Computed values

Formula; Space group; Case; Functional; Remark; Specific surface energy [J/m^2]
(001)-oriented In2Te surface; C2/m; 12.6 Å thick; optB88-vdW; doubtful: it includes the strain energy of another functional's geometry; 0.20
(001)-oriented In6NiRh5 surface; P2/m; 13.7 Å thick; HSEsol; doubtful: it includes the strain energy of another functional's geometry; 1.38
(110)-oriented Ni2ZrSc surface; Fm-3m; 6.7 Å thick; PBEsol; -; 1.57
RbAg2Cl3; Immm; (100) surface, 8.5 Å film; r2SCAN; -; 0.27
BiF3; Pnma; (100) surface, 16.3 Å film; AM05; doubtful: it includes the strain energy of another functional's geometry; 0.77
(010)-oriented Mg5SSe4 surface; Immm; 5.4 Å thick; r2SCAN; -; 0.36
(11-20)-oriented RhTi2C surface; R-3m; 5.9 Å thick; HSE06; doubtful: it includes the strain energy of another functional's geometry; 2.45
(110)-oriented GaCu2Zr surface; Fm-3m; 8.7 Å thick; HSE06; doubtful: it includes the strain energy of another functional's geometry; 1.69
(001)-oriented Co3FeGe surface; Cmcm; 5.9 Å thick; PET-OMat-S (machine-learned potential); -; 1.77
(11-20)-oriented GaZnTa4C2 surface; P-6m2; 4.6 Å thick; HSE06; doubtful: it includes the strain energy of another functional's geometry; 2.77
TaMo10; C2/m; (110) surface, 12.4 Å film; PET-MAD-S 1.6 (machine-learned potential); -; 3.22
(100)-oriented Ir2SrSi2 surface; I4/mmm; 12.3 Å thick; HSE06; doubtful: it includes the strain energy of another functional's geometry; 1.78
In2TeMoO8; Cmmm; (010) surface, 10.4 Å film; r2SCAN+D3(BJ)-ATM; -; 0.62
Sc2In2GaN5; C2/m; (100) surface, 13.8 Å film; r2SCAN+rVV10; -; 3.06
(010)-oriented In5TaTi6 surface; Cmmm; 19.7 Å thick; HSE06; doubtful: it includes the strain energy of another functional's geometry; 1.39
gallium tantalate (GaTaO4); C2/m; (001) surface plane, 19.1 Å thick; LDA; doubtful: it includes the strain energy of another functional's geometry; 0.70
(010)-oriented Nb2HfB4 surface; Immm; 8.3 Å thick; PET-OMAD-S (machine-learned potential); -; 3.65
(110)-oriented TlCdLi2 surface; F-43m; 7.1 Å thick; r2SCAN+D4; doubtful: it includes the strain energy of another functional's geometry; 0.75
(100)-oriented HfLa4As5 surface; I4; 9.4 Å thick; MS1; doubtful: it includes the strain energy of another functional's geometry; 0.85
(100)-oriented Cu2SiSSe2 surface; Cmc21; 5.7 Å thick; PBEsol; -; 0.24
(001)-oriented InY5Se4 surface; I4/m; 8.7 Å thick; PET-OMat-S (machine-learned potential); -; 0.43
YNbN2; P63/mmc; (11-20) surface, 4.7 Å film; LDA; doubtful: it includes the strain energy of another functional's geometry; 2.89
(001)-oriented CoIr6Ru5 surface; Immm; 17.0 Å thick; PBEsol; -; 3.50
(10-10)-oriented Cd3SSeTe surface; P63mc; 11.3 Å thick; HSE06; -; 0.21
Hf2CSe; R3m; (11-20) surface, 5.1 Å film; r2SCAN; -; 2.10
(010)-oriented Co5MoTi6 surface; Cmmm; 6.3 Å thick; SG4; doubtful: it includes the strain energy of another functional's geometry; 2.30
BaCa2Mg; P4/mmm; (110) surface, 8.3 Å film; WC; doubtful: it includes the strain energy of another functional's geometry; 0.45
(11-20)-oriented Cu3NiCo3 surface; R3m; 3.7 Å thick; EAM (force field); -; 2.04
Ta5Pt; Cmmm; (010) surface, 13.5 Å film; r2SCAN; -; 3.06
(100)-oriented BiCdBaF surface; P4/nmm; 6.9 Å thick; PBEsol; -; 0.52
(100)-oriented PdHf2Si2 surface; C2/m; 17.9 Å thick; PET-OMat-S (machine-learned potential); -; 1.87
(010)-oriented CaSr2P4 surface; Fdd2; 8.6 Å thick; PBEsol; -; 0.58